{"compound": "Rb2H4ZnCdO2I6", "space_group": "P1", "method": "LDA", "remark": "doubtful: it includes the strain energy of another functional's geometry", "RbH₂CdOI₃–RbH₂ZnOI₃ mixing energy (Cc endmembers as reference) [meV per atom]": -1.230}